First-principles data

Formula & Symmetry & System & Functional & Remark & Change in volume [%] \\
\hline
ZrVI$_{6}$ & #162 & at 2 GPa & r²SCAN+D3(BJ) & not the ground state & -10.51 \\
GaBAs$_{2}$ & #160 & at 7.5 GPa & r2SCAN & - & -6.712 \\
Y2ScInN4 & I4/mmm & at 3 GPa & r2SCAN & - & -1.619 \\
InAlPAs & R3m & at 1 GPa & r2SCAN & - & -1.336 \\